compound; space group; case; method; remark; Em (Cu_i, lowest-barrier path, HSE06) [eV]
Al2SiO5; Pnnm, no. 58; ion: Cu, by: interstitial, directions: 1; a search for hops corrected in HSE06 (with a learned potential, which alone relaxed some or all structures); -; 3.45
Ta3Mg3N7; R3, no. 146; ion: Cu, by: interstitial, directions: 1; HSE06 (on a learned potential's structures, which DFT didn't relax again where its forces were small, with any size correction from that potential's own relaxations, and in HSE06's lattice); -; 4.94
Ta7GdO19; P-6c2, no. 188; -; a search for hops corrected in HSE06 (with a learned potential, which alone relaxed some or all structures); -; 0.95
TiHf2O6; P2_1/c, no. 14; ion: Cu, by: interstitial, directions: 1; a search for hops corrected in HSE06 (with a learned potential, which alone relaxed some or all structures); -; 1.60
Ga4Ni6Mg9O21; P-1, no. 2; ion: Cu, by: interstitial, directions: 1; HSE06 (on a learned potential's structures, which DFT didn't relax again where its forces were small, with any size correction from that potential's own relaxations, and in HSE06's lattice); -; 5.03
hafnium oxide (HfO2); Pbca, no. 61; ion: Cu, by: interstitial, directions: 1; a search for hops corrected in HSE06 (with a learned potential, which alone relaxed some or all structures); -; 1.94
delta-gallium oxide; -; ion: Cu, by: interstitial, directions: 1; HSE06 (on a learned potential's structures, which DFT didn't relax again where its forces were small, with any size correction from that potential's own relaxations, and in HSE06's lattice); here with no correction for the supercell's size; 1.19
Ni8Cr2O11; P-1; -; a search for hops corrected in HSE06 (with a learned potential, which alone relaxed some or all structures); -; 4.70
Ta2Ni2Mg2O9; P-3c1, no. 165; ion: Cu, by: interstitial, directions: 1; HSE06 (on a learned potential's structures, which DFT didn't relax again where its forces were small, with any size correction from that potential's own relaxations, and in HSE06's lattice); -; 1.04
bismuth oxide (Bi2O3); Pbcn, no. 60; ion: Cu, by: interstitial, directions: 1; a search for hops corrected in HSE06 (with a learned potential, which alone relaxed some or all structures); -; 0.58
bixbyite Al2O3; Ia-3; ion: Cu, by: interstitial, directions: 1; a search for hops corrected in HSE06 (with a learned potential, which alone relaxed some or all structures); -; 1.84
La5Ta2O12; C2/m; -; a search for hops corrected in HSE06 (with a learned potential, which alone relaxed some or all structures); -; 1.14
nickel metasilicate (NiSiO3); R-3, no. 148; ion: Cu, by: interstitial, directions: 1; a search for hops corrected in HSE06 (with a learned potential, which alone relaxed some or all structures); -; 1.93
Ba3Sc2Te2O12; Pn-3m; ion: Cu, by: interstitial, directions: 1; a search for hops corrected in HSE06 (with a learned potential, which alone relaxed some or all structures); -; 3.94
Be3CaO4; Pmn2_1, no. 31; ion: Cu, by: interstitial, directions: 1; a search for hops corrected in HSE06 (with a learned potential, which alone relaxed some or all structures); here with no correction for the supercell's size; 1.34
Ir2Ba3O9; P-3m1, no. 164; ion: Cu, by: interstitial, directions: 1; a search for hops corrected in HSE06 (with a learned potential, which alone relaxed some or all structures); -; 1.88
BeB2O4; Cc, no. 9; ion: Cu, by: interstitial, directions: 1; HSE06 (on a learned potential's structures, which DFT didn't relax again where its forces were small, with any size correction from that potential's own relaxations, and in HSE06's lattice); -; 3.81
FeAl3O6; R3; ion: Cu, by: interstitial, directions: 1; HSE06 (on a learned potential's structures, which DFT didn't relax again where its forces were small, with any size correction from that potential's own relaxations, and in HSE06's lattice); here with no correction for the supercell's size; 1.03
ScCrO3; R-3; ion: Cu, by: interstitial, directions: 1; HSE06 (on a learned potential's structures, which DFT didn't relax again where its forces were small, with any size correction from that potential's own relaxations, and in HSE06's lattice); -; 1.58
GdAlO3 perovskite; Pnma; ion: Cu, by: interstitial, directions: 1; a search for hops corrected in HSE06 (with a learned potential, which alone relaxed some or all structures); -; 0.62
NiGeO3; R-3, no. 148; ion: Cu, by: interstitial, directions: 1; HSE06 (on a learned potential's structures, which DFT didn't relax again where its forces were small, with any size correction from that potential's own relaxations, and in HSE06's lattice); -; 1.38
Mg4Ni3Ga2O10; P-1; ion: Cu, by: interstitial, directions: 1; HSE06 (on a learned potential's structures, which DFT didn't relax again where its forces were small, with any size correction from that potential's own relaxations, and in HSE06's lattice); -; 5.14
Sc4Ni5Mg10O21; C2/m, no. 12; -; HSE06 (on a learned potential's structures, which DFT didn't relax again where its forces were small, with any size correction from that potential's own relaxations, and in HSE06's lattice); -; 3.41
La5Al3Ti3O18; P-1; ion: Cu, by: interstitial, directions: 1; HSE06 (on a learned potential's structures, which DFT didn't relax again where its forces were small, with any size correction from that potential's own relaxations, and in HSE06's lattice); -; 5.26
ilmenite-type magnesium metagermanate; R-3, no. 148; ion: Cu, by: interstitial, directions: 1; HSE06 (on a learned potential's structures, which DFT didn't relax again where its forces were small, with any size correction from that potential's own relaxations, and in HSE06's lattice); -; 0.92
Rb2Hf3Te7; P63/m; ion: Cu, by: interstitial, directions: 1; a search for hops corrected in HSE06 (with a learned potential, which alone relaxed some or all structures); here with no correction for the supercell's size; 1.60
ZrThO4; P2_1, no. 4; ion: Cu, by: interstitial, directions: 1; a search for hops corrected in HSE06 (with a learned potential, which alone relaxed some or all structures); -; 0.91
Mg2ZrO4; C2/m; -; a search for hops corrected in HSE06 (with a learned potential, which alone relaxed some or all structures); -; 0.17
Ti2HfO6; Pbcn, no. 60; -; HSE06 (on a learned potential's structures, which DFT didn't relax again where its forces were small, with any size correction from that potential's own relaxations, and in HSE06's lattice); here with no correction for the supercell's size; 0.8
RhCr2GaO6; C2/c, no. 15; ion: Cu, by: interstitial, directions: 1; HSE06 (on a learned potential's structures, which DFT didn't relax again where its forces were small, with any size correction from that potential's own relaxations, and in HSE06's lattice); -; 2.09
Nb4Ta4Mn4MgO24; P1, no. 1; -; HSE06 (on a learned potential's structures, which DFT didn't relax again where its forces were small, with any size correction from that potential's own relaxations, and in HSE06's lattice); -; 0.21
Ca3Ga2Te2O12; I41/acd; ion: Cu, by: interstitial, directions: 1; a search for hops corrected in HSE06 (with a learned potential, which alone relaxed some or all structures); -; 4.02